Crystal; Symmetry; Method; Volume per atom [Å³ per atom]
TiPt3Cu2 intermetallic; P2/m, No. 10; PBEsol; 13.7